Task: estimate the PET-OMAD-S (machine-learned potential) result for a neutral Te-on-As antisite defect in tetragonal CuIn$_{2}$AsTe$_{2}$ (No. 119) (30-atom cell, from the pure elements).
Answer: defect formation energy 0.2 eV

Task: estimate the r2SCAN+rVV10 result for monoclinic ScCr$_{5}$ (No. 12).
Answer: energy of formation 0.5 eV per atom

Q: What does BLYP give for the (11-20) surface of MoGeO2 (R-3m) (5.6 Å film)?
A: The work function is 3.8 eV.

Task: estimate the HSE06 result for tetragonal Hf$_{3}$Zn$_{2}$ (No. 123) (remark: doubtful: it includes the strain energy of another functional's geometry).
Answer: energy of formation -0.1 eV per atom

Q: What does HLE17 give for Ta substituting for Zr in Hf2ZrS2Se4 (P-3m1) (1 in 4)?
A: The computed gap between filled and empty levels is 0.000 eV.

Q: What does vdW-DF3-opt1 give for the tetragonal BaBiS$_{2}$F(100) surface (No. 129) (10.3 Å film)?
A: The ionization potential is 4.7 eV.

Q: What does PET-MAD-S 1.6 (machine-learned potential) give for orthorhombic YLuInSc$_{3}$Pd$_{6}$ (No. 44)?
A: The volume is 19 Å³ per atom.

Task: estimate the rev-vdW-DF2 result for a sheet of rhombohedral TiCr$_{3}$Te$_{8}$ (No. 166) (2 layers).
Answer: net moment 0.6 μB per atom

Task: estimate the r2SCAN+D3(BJ)-ATM result for the orthorhombic Cd$_{2}$SSe(100) surface (No. 59) (7.8 Å film).
Answer: ionization potential 5.3 eV

Q: What does PBEsol give for monoclinic In$_{5}$CP$_{3}$N (No. 8)?
A: The density of states within about 0.4 eV of the Fermi level is 0.459 states/eV per atom.

Q: What does r2SCAN give for a neutral C vacancy (site 3 of 4) in Hf5TiC6 (P4/mmm) (48-atom cell)?
A: The density of states within about 0.4 eV of the Fermi level is 0.169 states/eV per atom.

Q: What does HSE06 give for tetragonal MnFe$_{2}$PtNi$_{2}$ (No. 99) (remark: not the ground state; doubtful: the cells may be in different spin or electronic states, so their differences needn't come from the stated change)?
A: The net moment is 2.1 μB per atom.

Task: estimate the r2SCAN+SOC result for Cu2RuPtZn (C2) (remark: doubtful: it includes the strain energy of another functional's geometry).
Answer: energy of mixing from Cu3PtZn and Ru3PtZn in the C2/c structure 129.0 meV/atom

Task: estimate the PET-OMAD-S (machine-learned potential) result for the tetragonal SrZn$_{2}$GeSi(100) surface (No. 107) (8.7 Å film).
Answer: surface energy 0.8 J/m²

Task: estimate the optPBE-vdW result for the tetragonal RhPt$_{2}$Zn(100) surface (No. 139) (3.8 Å film).
Answer: net moment 0.0 μB per atom

Task: estimate the mBEEF result for a neutral Sr vacancy in Sr2CoNbO6 (Fm-3m) (40-atom cell, from the pure elements) (remark: doubtful: it includes the strain energy of another functional's geometry).
Answer: defect formation energy 12.8 eV

Task: estimate the LDA result for H substituting for O (site 1 of 3) in SO3 (P21/c) (1 in 24).
Answer: net spin moment of the cell 1 μB and largest spin moment on one atom 0.392 μB

Q: What does AM05 give for the (101) surface of Ruddlesden-Popper Sr3Fe2O6 (I4/mmm) (11.2 Å film) (remark: not the ground state)?
A: The work function is 3.1 eV.

Q: What does PBEsol give for a Si atom occupying an Al lattice site in hexagonal AlB$_{2}$ (No. 191) (1 in 8)?
A: The density of states within about 0.4 eV of the Fermi level is 0.129 states/eV per atom.

Q: What does HSE12s give for the tetragonal ZrTaCoSi$_{2}$(100) surface (No. 119) (7.5 Å film)?
A: The density of states within about 0.2 eV of the Fermi level is 0.368 states/eV per atom, the spin polarisation near the Fermi level is 21.79 % and the largest spin moment on one atom is 1.999 μB.

Task: estimate the TASK result for tetragonal Cs$_{3}$RbMg$_{4}$P$_{4}$ (No. 107) (remark: doubtful).
Answer: hole mass (harmonic mean over directions) 0.959 m_e

Task: estimate the PBEsol result for the hexagonal IrCu$_{3}$(10$\bar{1}$0) surface (No. 194) (9.0 Å film).
Answer: surface energy 1.5 J/m²

Q: What does r2SCAN give for orthorhombic Mg$_{3}$RhGa$_{2}$ (No. 71)?
A: The density of states within about 0.2 eV of the Fermi level is 0.433 states/eV per atom.

Task: estimate the PBEsol result for the trigonal Sr$_{2}$CN$_{2}$F$_{2}$(11$\bar{2}$0) surface (No. 164) (10.0 Å film).
Answer: computed band gap 2.9 eV

Q: What does PET-OMat-S (machine-learned potential) give for the Zr4InSiC2 (11-20) surface (No. 187) (d_slab = 5.0 Å)?
A: The surface energy is 1.8 J/m².

Q: What does HSE06 give for the orthorhombic CdZnS$_{2}$(010) surface (No. 26) (20.6 Å film)?
A: The computed smallest direct gap is 2.697 eV.

Q: What does PBEsol give for the rhombohedral NiCuAl$_{3}$(11$\bar{2}$0) surface (No. 160) (5.5 Å film)?
A: The surface energy is 1.5 J/m².

Task: estimate the HSEsol+SOC result for orthorhombic MgCdZnTe$_{3}$ (No. 44).
Answer: computed band gap 1.7 eV

Task: estimate the PBEsol result for trigonal Li$_{2}$ZrF$_{6}$.
Answer: energy of formation -3.4 eV per atom

Task: estimate the SevenNet-l3i5 (machine-learned potential) result for Nb5TaGe4 (P4/m).
Answer: shear modulus (Hill average) 72.84 GPa, Young's modulus (Hill average) 190.2 GPa, elastic constant C11 240.1 GPa, elastic constant C12 114.4 GPa, elastic constant C13 130.5 GPa and elastic constant C33 233.4 GPa

Q: What does PET-OMat-S (machine-learned potential) give for orthorhombic Nb$_{2}$MnFe$_{2}$Al (No. 63)?
A: The energy of formation is -0.3 eV per atom.

Task: estimate the HLE17 result for the (11-20) surface of Mg2PbS3 (P-3m1) (5.7 Å film).
Answer: computed smallest direct gap 0.832 eV